DFT results

* wurtzite Al0.75Sc0.25N with Ga on 16.7% of the cation sites, stress-free, one quasi-random Al28Sc12Ga8N48 cell, lowest unconstrained path found for polarization reversal in 48 formula units: PBEsol (remark: not checked against measurements) switching barrier 76.8 meV per formula unit
* AlN (wurtzite), Ca content 25% and Si content 25% of cation sites, fully relaxed, one Al24Ca12Si12N48 SQS, uniform switching through the layered hexagonal (P6_3/mmc) structure: PBEsol (remark: not checked against measurements) switching barrier 272.2 meV per formula unit, energy of the reversed state relative to the start, with the dopants left in place 7.9 meV per formula unit, spontaneous polarization (half the charge switched along c) 119.6 μC/cm²
* orthorhombic Pca2_1 HfO2:Ce with Ce on 12.5% of cation sites and the dopants put into adjacent cation planes in turn, the planes normal to the polar phase's c axis, zero stress, Hf28Ce4O64 supercell, homogeneous switching with the polar and spacer layers exchanging roles: HSE06 on r2SCAN+rVV10 geometries (remark: not checked against measurements; may be too low, as this method's own top may lie elsewhere; another path to the same state is lower) switching barrier 28.2 meV per formula unit
* Pca2₁ Hf0.5Zr0.5O2 with 3.12% Ca on cation sites, compensated by vacancies on 1.56% of O sites, ε = +2% (biaxial), (001) film, Zr16Hf15CaO63 SQS supercell, uniform P reversal along the tetragonal-mediated path: r2SCAN+rVV10 (remark: not checked against measurements; the tetragonal structure is no minimum here, so the path may pass by others) switching barrier 48.5 meV per formula unit, energy of the reversed state relative to the start, with the dopants left in place 13.2 meV per formula unit, spontaneous polarization (half the charge switched along c) 41.9 μC/cm²